| Formula | Case | Functional | Remark | ΔE of ligand uptake [eV] |
|---|---|---|---|---|
| clean amorphous HfO2 surface | reaction Hf(tfac)2* + Htfac(g) → Hf(tfac)3* + H* (on O) (tfac = trifluoroacetylacetonate) at a top Hf atom (originally bonded to 5 O), A = 1.19 nm² per surface cell | RPBE//r²SCAN+rVV10 | not checked against measurements; a state may be metastable; crowded by its periodic images; one patch of a glass that a learned potential made | -0.02 |
| α-AlF3 (11-20) | reaction AlH* + F* + SiH4(g) → AlH2* + SiH3F(g) at a top Al atom (originally bonded to 5 F), A = 1.39 nm² per surface cell | r²SCAN+rVV10 | not checked against measurements | 1.23 |
| Cu2O(111) at zero adsorbate coverage | reaction Cu* + CH3OH(g) → Cu(OCH3)* + H* (on O) at a top Cu atom (originally bonded to 1 O), A = 1.24 nm² per surface cell | RPBE//r²SCAN+rVV10 | not checked against measurements; its electronic state is in doubt | -0.06 |
| β-ZrF4(-111) surface | reaction Zr(CH3)* + F* + Al(CH3)3(g) → Zr(CH3)2* + AlF(CH3)2(g) at a top Zr atom (originally bonded to 6 F), A = 1.80 nm² per surface cell | RPBE//r²SCAN+rVV10 | not checked against measurements | 0.80 |
| surface-fluorinated rutile-type SnO2(110) with an areal F density of 9.3 nm⁻² | reaction Sn* + F* + CH4(g) → Sn(CH3)* + HF(g) at a top Sn atom (originally bonded to 5 O and 1 F), A = 1.29 nm² per surface cell | RPBE//r²SCAN+rVV10 | not checked against measurements; a state may be metastable; sensitive to the slab's thickness | 0.61 |
| fluorinated α-Al2O3(0001), with 15.3 F per nm² | reaction AlH* + F* + SiH4(g) → AlH2* + SiH3F(g) at a top Al atom (originally bonded to 3 O and 3 F), 1.37 nm² cell | HSE06-D3(BJ)//r²SCAN+rVV10 | not checked against measurements | 0.93 |
| NiCl2 (10-14) surface | reaction Ni(CNCH3)* + CNCH3(g) → Ni(CNCH3)2* at a top Ni atom (originally bonded to 5 Cl), A = 1.44 nm² per surface cell | ωB97M-V//r²SCAN+rVV10 | not checked against measurements | -0.61 |
| fluorinated wurtzite ZnO(10-10), with 11.9 F per nm² | reaction Zn* + TMEDA(g) → Zn(TMEDA)* (TMEDA = tetramethylethylenediamine) at a top Zn atom (originally bonded to 4 F and 1 O), 1.34 nm² cell | ωB97M-V//r²SCAN+rVV10 | not checked against measurements; a state may be metastable; the surface is metastable, as it has a lower form | -2.15 |
| fivefold site of ScF3(100) | reaction Sc(HCOO)2* + F* + HCOOH(g) → Sc(HCOO)3* + HF(g) at a top Sc atom (originally bonded to 5 F), A = 1.62 nm² per surface cell | RPBE//r²SCAN+rVV10 | not checked against measurements; a state may be metastable | 0.88 |
| β-ZrF4(100) surface | reaction Zr(acac)3* + F* + Hacac(g) → Zr(acac)4* + HF(g) at a top Zr atom (originally bonded to 6 F), A = 1.54 nm² per surface cell | rev-vdW-DF2//r²SCAN+rVV10 | not checked against measurements; a state may be metastable; crowded by its periodic images | 0.63 |
| amorphous HfF4 | reaction Hf(C2H5)2* + F* + Zn(C2H5)2(g) → Hf(C2H5)3* + ZnF(C2H5)(g) at a top Hf atom (originally bonded to 6 F), A = 1.39 nm² per surface cell | RPBE//r²SCAN+rVV10 | not checked against measurements; one site of one small amorphous model | 2.24 |
| fluorinated (-111) facet of m-ZrO2 carrying 18.0 F per square nanometre | reaction Zr(CH3)2* + F* + CH4(g) → Zr(CH3)3* + HF(g) at a top Zr atom (originally bonded to already come out onto the surface, 6.4 Å from its site, and has 6 F), for a reconstructed variant of the surface, lateral cell area 1.33 nm² | HSE06-D3(BJ)//r²SCAN+rVV10 | not checked against measurements; includes a rearrangement of the surface; the surface has many rebuilt forms, and lower ones may exist; the surface is metastable, as it has a lower form | 2.50 |
| LaF3 (0001) surface | reaction La* + F* + SiI4(g) → LaI* + SiFI3(g) at a top La atom (originally bonded to 9 F), A = 1.33 nm² per surface cell | r²SCAN+rVV10 | not checked against measurements | -0.72 |
| InF3 (01-12) surface | reaction InCl* + F* + HCl(g) → InCl2* + HF(g) at a top In atom (originally bonded to 6 F), A = 1.17 nm² per surface cell | RPBE//r²SCAN+rVV10 | not checked against measurements; a state may be metastable | 0.18 |